{"formula": "hexagonal LaPtSb", "sg": "P63mc, No. 186", "xc": "DFT-r2SCAN", "N(E) within ~0.4 eV of E_F [states/eV per atom]": 0.323}
{"formula": "trigonal RbNiInCl6", "sg": "P312, No. 149", "xc": "r2SCAN+rVV10", "maximum spin magnetic moment on a single atom [μ_B]": 1.628}